Relaxed structures from a DFT study of N on P's site at the B core of the 30° Shockley partial in BP (F-43m)

They can include metastable forms and reference structures, such as a clean host or a free molecule. Learned potentials proposed many of the starting structures, and made any amorphous part.

The defect in the perfect supercell (B288NP287), relaxed in r2SCAN:
576
Lattice="16.6672 -15.714 0 16.6672 15.714 0 0 0 12.8304" pbc="T T T"
P 16.666 -13.751 -0.001
B 18.519 -13.095 0
P 12.964 -11.133 0
P 18.52 -11.131 0
B 14.816 -10.477 0
B 20.373 -10.475 -0.001
P 9.259 -8.513 0
P 14.816 -8.512 0
P 20.375 -8.511 -0.001
B 11.111 -7.857 0
B 16.669 -7.857 0
P 11.111 -5.892 0
P 16.67 -5.892 0
B 7.405 -5.238 0
B 12.964 -5.237 0
B 18.524 -5.238 0
P 7.406 -3.273 0
P 12.963 -3.272 0
P 18.522 -3.274 0
B 3.699 -2.62 -0.001
B 9.258 -2.617 0
B 14.816 -2.616 0
B 20.375 -2.621 0
P 3.701 -0.655 -0.001
P 9.259 -0.651 -0.001
P 14.815 -0.651 0
P 20.373 -0.656 0
P 31.48 -0.658 -0.001
B 5.554 0.001 -0.001
B 11.111 0.006 -0.001
B 16.668 0.002 0
B 22.226 -0.004 0
P 5.555 1.965 -0.001
P 16.666 1.966 0
P 22.225 1.961 0
P 27.779 1.96 -0.001
B 7.408 2.622 -0.001
B 18.519 2.619 0
B 24.077 2.614 0
B 29.63 2.616 -0.001
P 7.409 4.586 -0.001
P 18.518 4.583 0
P 24.076 4.58 0
B 20.37 5.237 0
B 25.927 5.236 0
P 14.812 7.204 0
P 20.369 7.202 0
B 11.116 7.86 0.002
B 22.221 7.856 0
P 22.219 9.821 0
B 12.962 10.47 0.002
B 16.665 15.712 -0.001
B 15.741 -13.096 1.604
P 15.742 -11.131 1.604
P 21.298 -11.13 1.603
B 12.038 -10.477 1.604
B 17.595 -10.476 1.604
P 12.038 -8.512 1.604
P 17.596 -8.511 1.604
P 23.152 -8.511 1.603
B 8.332 -7.858 1.604
B 13.89 -7.857 1.604
B 19.449 -7.857 1.603
P 8.331 -5.893 1.604
P 13.891 -5.892 1.604
P 19.457 -5.893 1.6
P 25.01 -5.894 1.598
B 10.184 -5.237 1.604
B 15.744 -5.236 1.605
B 21.315 -5.239 1.598
B 26.856 -5.24 1.576
P 4.626 -3.274 1.603
P 10.184 -3.272 1.604
P 15.743 -3.271 1.604
P 21.305 -3.276 1.602
P 26.857 -3.283 1.598
B 6.478 -2.619 1.603
B 12.037 -2.616 1.603
B 17.596 -2.618 1.604
B 23.158 -2.625 1.601
B 28.705 -2.623 1.602
P 0.924 -0.656 1.603
P 6.48 -0.654 1.603
P 12.036 -0.65 1.603
P 17.594 -0.654 1.604
P 23.154 -0.662 1.602
P 28.705 -0.659 1.603
B 2.776 -0.001 1.603
B 8.332 0.002 1.603
B 13.887 0.007 1.602
B 19.447 -0.001 1.604
B 25.008 -0.016 1.598
B 30.556 -0.003 1.603
P 2.778 1.964 1.604
P 8.333 1.967 1.603
P 13.886 1.974 1.6
P 19.446 1.963 1.604
P 25.005 1.953 1.6
P 30.556 1.962 1.603
B 4.63 2.62 1.604
B 10.185 2.623 1.603
B 15.74 2.622 1.603
B 21.298 2.616 1.604
B 26.854 2.615 1.603
P 10.185 4.587 1.603
P 15.739 4.585 1.603
P 21.297 4.581 1.604
P 26.853 4.58 1.604
B 6.483 5.239 1.603
B 12.036 5.244 1.603
B 17.591 5.239 1.603
B 23.149 5.234 1.605
P 12.037 7.205 1.604
P 17.59 7.203 1.603
P 23.148 7.2 1.604
B 8.338 7.858 1.602
B 13.889 7.857 1.605
B 19.442 7.856 1.603
P 13.886 9.82 1.604
P 19.435 9.82 1.601
B 15.735 10.475 1.603
B 21.29 10.475 1.602
P 15.737 12.438 1.603
B 17.589 13.094 1.603
P 16.667 -13.751 3.208
B 18.519 -13.095 3.208
P 12.964 -11.132 3.208
P 18.52 -11.13 3.208
B 14.816 -10.476 3.208
B 20.373 -10.475 3.208
P 9.259 -8.513 3.208
P 14.817 -8.511 3.208
P 20.375 -8.511 3.208
B 11.111 -7.857 3.208
B 16.67 -7.856 3.208
B 22.228 -7.857 3.208
P 11.111 -5.892 3.208
P 16.674 -5.892 3.208
P 22.234 -5.894 3.208
B 7.403 -5.238 3.208
B 12.964 -5.236 3.208
B 18.53 -5.238 3.207
B 24.086 -5.24 3.208
P 7.405 -3.273 3.208
P 12.963 -3.271 3.208
P 18.525 -3.274 3.208
P 24.081 -3.278 3.208
P 29.629 -3.277 3.208
B 3.7 -2.62 3.208
B 9.258 -2.618 3.208
B 14.815 -2.615 3.208
B 20.378 -2.622 3.208
B 25.932 -2.629 3.208
P 3.702 -0.655 3.208
P 9.258 -0.653 3.208
P 20.375 -0.658 3.208
P 25.931 -0.665 3.208
P 31.481 -0.657 3.208
P 14.814 -0.648 3.208
B -0.001 -0.001 3.208
B 5.554 0 3.208
B 11.11 0.003 3.208
B 16.667 0.002 3.208
B 22.229 -0.006 3.208
B 27.78 -0.005 3.208
P 5.555 1.965 3.208
P 11.11 1.968 3.208
P 16.666 1.966 3.208
P 22.226 1.959 3.208
P 27.78 1.96 3.208
B 7.407 2.621 3.208
B 12.962 2.624 3.208
B 18.519 2.619 3.208
B 24.079 2.608 3.208
B 29.631 2.617 3.208
P 7.408 4.585 3.208
P 12.962 4.587 3.208
P 18.517 4.584 3.208
P 24.077 4.577 3.208
B 9.26 5.24 3.208
B 14.814 5.239 3.208
B 20.37 5.237 3.208
B 25.927 5.235 3.208
P 9.261 7.204 3.208
P 14.814 7.203 3.208
P 20.368 7.202 3.208
B 11.113 7.858 3.208
B 16.665 7.857 3.208
B 22.22 7.856 3.208
P 11.115 9.818 3.208
P 16.663 9.82 3.208
P 22.216 9.82 3.208
B 12.963 10.474 3.208
B 18.513 10.475 3.208
P 18.515 12.439 3.208
B 14.813 13.093 3.208
B 15.741 -13.096 4.812
P 15.742 -11.131 4.812
P 21.298 -11.13 4.812
B 12.038 -10.477 4.811
B 17.595 -10.476 4.812
P 12.038 -8.512 4.811
P 17.596 -8.511 4.812
P 23.152 -8.511 4.812
B 8.332 -7.858 4.811
B 13.89 -7.857 4.811
B 19.449 -7.857 4.812
P 8.331 -5.893 4.811
P 13.891 -5.892 4.811
P 19.457 -5.893 4.814
P 25.01 -5.894 4.817
B 10.184 -5.237 4.811
B 15.744 -5.236 4.811
B 21.315 -5.239 4.817
B 26.855 -5.24 4.839
P 4.626 -3.274 4.812
P 10.184 -3.272 4.811
P 15.743 -3.271 4.811
P 21.305 -3.276 4.814
P 26.857 -3.283 4.817
B 6.478 -2.619 4.812
B 12.037 -2.616 4.812
B 17.596 -2.618 4.811
B 23.158 -2.625 4.815
B 28.705 -2.623 4.814
P 0.924 -0.656 4.812
P 6.48 -0.654 4.812
P 12.036 -0.65 4.812
P 17.594 -0.654 4.811
P 23.154 -0.662 4.814
P 28.705 -0.659 4.812
B 2.776 -0.001 4.812
B 8.332 0.002 4.812
B 13.887 0.007 4.814
B 19.447 -0.001 4.811
B 25.008 -0.016 4.817
B 30.556 -0.003 4.812
P 2.778 1.964 4.812
P 8.333 1.967 4.812
P 13.886 1.974 4.815
P 19.446 1.963 4.811
P 25.005 1.953 4.815
P 30.556 1.962 4.812
B 4.63 2.62 4.812
B 10.185 2.623 4.812
B 15.74 2.622 4.812
B 21.298 2.616 4.811
B 26.854 2.615 4.812
P 10.185 4.587 4.812
P 15.739 4.585 4.812
P 21.297 4.581 4.811
P 26.853 4.58 4.811
B 6.483 5.239 4.812
B 12.036 5.244 4.812
B 17.591 5.239 4.812
B 23.149 5.235 4.811
P 12.037 7.205 4.811
P 17.59 7.203 4.812
P 23.148 7.2 4.811
B 8.338 7.858 4.814
B 13.889 7.857 4.811
B 19.442 7.856 4.812
P 13.886 9.82 4.811
P 19.435 9.82 4.815
B 15.735 10.475 4.812
B 21.29 10.475 4.814
P 15.737 12.438 4.812
B 17.589 13.094 4.812
P 16.666 -13.751 6.416
B 18.519 -13.095 6.416
P 12.964 -11.133 6.415
P 18.52 -11.131 6.416
B 14.816 -10.477 6.415
B 20.373 -10.475 6.416
P 9.259 -8.513 6.415
P 14.816 -8.512 6.415
P 20.375 -8.511 6.416
B 11.111 -7.857 6.415
B 16.669 -7.857 6.415
B 22.228 -7.857 6.417
P 11.111 -5.892 6.415
P 16.67 -5.892 6.415
P 22.247 -5.895 6.427
B 7.405 -5.238 6.415
B 12.964 -5.237 6.415
B 18.524 -5.238 6.415
B 24.115 -5.24 6.435
P 7.406 -3.273 6.415
P 12.963 -3.272 6.415
P 18.522 -3.274 6.415
P 24.086 -3.282 6.422
P 29.627 -3.278 6.418
B 25.942 -2.656 6.435
B 3.699 -2.62 6.416
B 9.258 -2.617 6.416
B 14.816 -2.616 6.415
B 20.375 -2.621 6.416
P 3.701 -0.655 6.416
P 9.259 -0.651 6.416
P 14.815 -0.651 6.416
P 20.373 -0.656 6.415
P 25.936 -0.677 6.428
P 31.48 -0.658 6.416
B 5.554 0.001 6.416
B 11.111 0.006 6.416
B 16.668 0.002 6.415
B 22.226 -0.004 6.416
B 27.78 -0.005 6.417
P 5.555 1.965 6.416
P 11.11 1.972 6.417
P 16.666 1.966 6.415
P 22.225 1.961 6.415
P 27.779 1.96 6.416
B 7.408 2.622 6.416
B 12.958 2.635 6.422
B 18.519 2.619 6.415
B 24.077 2.614 6.415
B 29.63 2.616 6.416
P 7.409 4.586 6.416
P 12.956 4.607 6.425
P 18.518 4.583 6.415
P 24.076 4.58 6.415
B 9.26 5.244 6.417
B 14.813 5.243 6.416
B 20.37 5.237 6.415
B 25.927 5.236 6.415
P 9.262 7.207 6.418
P 14.812 7.204 6.415
P 20.369 7.202 6.415
B 11.116 7.859 6.414
B 16.662 7.857 6.416
B 22.221 7.856 6.415
P 16.642 9.82 6.425
P 22.219 9.821 6.416
B 12.963 10.47 6.414
B 18.503 10.475 6.422
P 18.512 12.438 6.417
B 14.81 13.091 6.417
B 16.665 15.712 6.416
P 11.124 9.812 6.471
B 15.74 -13.097 8.019
P 15.741 -11.132 8.019
P 21.299 -11.13 8.02
B 12.038 -10.477 8.019
B 17.593 -10.477 8.019
P 12.038 -8.512 8.019
P 17.594 -8.512 8.019
P 23.151 -8.511 8.02
B 8.333 -7.857 8.019
B 13.89 -7.857 8.019
B 19.447 -7.857 8.019
B 24.999 -7.855 8.023
P 8.332 -5.893 8.019
P 13.89 -5.892 8.019
P 19.45 -5.893 8.018
B 10.185 -5.237 8.019
B 15.743 -5.237 8.019
B 21.303 -5.239 8.02
P 4.627 -3.274 8.019
P 10.185 -3.272 8.019
P 15.742 -3.272 8.019
P 21.302 -3.276 8.02
B 6.479 -2.618 8.019
B 12.037 -2.616 8.019
B 17.595 -2.618 8.019
B 23.155 -2.623 8.021
B 28.702 -2.619 8.023
P 0.921 -0.659 8.02
P 6.481 -0.652 8.019
P 12.037 -0.651 8.019
P 17.594 -0.654 8.019
P 23.152 -0.659 8.02
P 28.704 -0.658 8.02
B 2.774 -0.002 8.02
B 8.333 0.005 8.02
B 13.888 0.006 8.019
B 19.447 -0.001 8.019
B 25.004 -0.006 8.02
B 30.553 -0.004 8.02
P 2.777 1.963 8.02
P 8.335 1.971 8.02
P 13.887 1.972 8.02
P 19.446 1.964 8.019
P 25.003 1.96 8.018
P 30.556 1.961 8.02
B 4.63 2.62 8.019
B 10.186 2.629 8.021
B 15.74 2.622 8.02
B 21.298 2.617 8.019
B 26.853 2.617 8.019
P 10.187 4.598 8.023
P 15.739 4.587 8.02
P 21.297 4.582 8.019
P 26.853 4.582 8.019
B 6.484 5.242 8.02
B 17.591 5.239 8.019
B 23.149 5.236 8.019
B 12.025 5.276 8.039
P 17.589 7.203 8.02
P 23.148 7.201 8.019
P 12.024 7.264 8.04
B 13.886 7.859 8.015
B 19.441 7.856 8.02
P 13.827 9.812 8.04
P 19.437 9.821 8.021
B 15.701 10.475 8.039
B 21.292 10.476 8.02
P 15.728 12.433 8.023
B 17.584 13.091 8.021
P 25.051 -5.902 8.06
P 26.878 -3.319 8.06
B 26.974 -5.324 8.227
P 16.661 -13.757 9.623
B 18.515 -13.099 9.623
P 12.964 -11.132 9.623
P 18.518 -11.133 9.623
B 14.816 -10.476 9.623
B 20.37 -10.477 9.623
P 9.259 -8.512 9.623
P 14.816 -8.512 9.623
P 20.372 -8.512 9.623
B 11.111 -7.857 9.623
B 16.668 -7.857 9.623
B 22.223 -7.858 9.623
P 11.111 -5.892 9.623
P 16.67 -5.892 9.623
P 22.227 -5.895 9.623
B 7.405 -5.238 9.623
B 12.964 -5.237 9.623
B 18.523 -5.238 9.623
B 24.077 -5.244 9.623
P 7.406 -3.273 9.623
P 12.963 -3.272 9.623
P 18.522 -3.274 9.623
P 24.081 -3.279 9.623
P 29.581 -3.318 9.623
B 3.7 -2.619 9.623
B 9.258 -2.617 9.623
B 14.816 -2.616 9.623
B 20.375 -2.62 9.623
B 25.933 -2.619 9.623
P 3.703 -0.653 9.623
P 9.259 -0.651 9.623
P 14.815 -0.651 9.623
P 20.373 -0.656 9.623
P 25.929 -0.658 9.623
P 31.466 -0.675 9.623
B 5.557 0.005 9.623
B 11.111 0.005 9.623
B 16.668 0.002 9.623
B 22.225 -0.003 9.623
B 27.779 -0.001 9.623
P 5.56 1.972 9.623
P 11.111 1.971 9.623
P 16.667 1.966 9.623
P 22.224 1.962 9.623
P 27.779 1.962 9.623
B 7.415 2.633 9.623
B 12.96 2.63 9.623
B 18.519 2.619 9.623
B 24.076 2.615 9.623
B 29.63 2.618 9.623
P 7.42 4.606 9.623
P 12.958 4.598 9.623
P 18.518 4.583 9.623
P 24.076 4.58 9.623
B 14.812 5.243 9.623
B 20.37 5.237 9.623
B 25.927 5.237 9.623
B 9.283 5.275 9.623
P 14.809 7.206 9.623
P 20.369 7.202 9.623
P 9.285 7.263 9.623
B 16.661 7.858 9.623
B 22.221 7.856 9.623
B 11.111 8.117 9.623
N 11.112 9.821 9.623
P 16.652 9.821 9.623
P 22.219 9.821 9.623
B 12.719 10.389 9.623
B 18.508 10.475 9.623
P 18.514 12.439 9.623
B 14.788 13.06 9.623
B 16.656 15.701 9.623
B 26.974 -5.324 11.018
B 15.74 -13.097 11.226
P 15.741 -11.132 11.226
P 21.299 -11.13 11.226
B 12.038 -10.477 11.227
B 17.593 -10.477 11.226
P 12.038 -8.512 11.227
P 17.594 -8.512 11.227
P 23.151 -8.511 11.225
B 8.333 -7.857 11.227
B 13.89 -7.857 11.227
B 19.447 -7.857 11.227
B 24.999 -7.855 11.223
P 8.332 -5.893 11.227
P 13.89 -5.892 11.227
P 19.45 -5.893 11.227
P 25.051 -5.902 11.185
B 10.185 -5.237 11.227
B 15.743 -5.237 11.227
B 21.303 -5.239 11.225
P 4.627 -3.274 11.226
P 10.185 -3.272 11.227
P 15.742 -3.272 11.227
P 21.302 -3.276 11.226
P 26.878 -3.319 11.186
B 6.479 -2.618 11.226
B 12.037 -2.616 11.226
B 17.595 -2.618 11.227
B 23.155 -2.623 11.225
B 28.702 -2.619 11.223
P 0.921 -0.659 11.226
P 6.481 -0.652 11.226
P 12.037 -0.651 11.226
P 17.594 -0.654 11.227
P 23.152 -0.659 11.226
P 28.704 -0.658 11.225
B 2.774 -0.002 11.226
B 8.333 0.005 11.226
B 13.888 0.006 11.226
B 19.447 -0.001 11.227
B 25.004 -0.006 11.225
B 30.553 -0.004 11.226
P 2.777 1.963 11.226
P 8.335 1.971 11.226
P 13.887 1.972 11.225
P 19.446 1.964 11.227
P 25.003 1.96 11.227
P 30.556 1.961 11.226
B 4.629 2.62 11.226
B 10.186 2.629 11.225
B 15.74 2.622 11.226
B 21.298 2.617 11.227
B 26.853 2.617 11.227
P 10.187 4.598 11.223
P 15.739 4.587 11.226
P 21.297 4.582 11.227
P 26.853 4.582 11.227
B 6.484 5.242 11.226
B 17.591 5.239 11.226
B 23.149 5.236 11.227
B 12.025 5.276 11.207
P 17.589 7.203 11.226
P 23.148 7.201 11.227
P 12.024 7.264 11.206
B 13.886 7.859 11.231
B 19.441 7.856 11.226
P 13.827 9.812 11.206
P 19.437 9.821 11.225
B 15.701 10.475 11.207
B 21.292 10.476 11.226
P 15.728 12.433 11.223
B 17.584 13.091 11.225
B 22.228 -7.857 12.828
P 22.247 -5.895 12.818
B 24.115 -5.24 12.811
P 24.086 -3.282 12.824
P 29.627 -3.279 12.827
B 25.942 -2.656 12.811
P 25.936 -0.677 12.818
B 27.78 -0.005 12.828
P 11.11 1.972 12.828
B 12.958 2.635 12.824
P 12.956 4.607 12.82
B 9.26 5.244 12.829
B 14.813 5.243 12.829
P 9.263 7.207 12.827
B 16.662 7.857 12.829
P 11.124 9.812 12.774
P 16.642 9.82 12.82
B 18.503 10.475 12.824
P 18.512 12.438 12.828
B 14.81 13.091 12.829
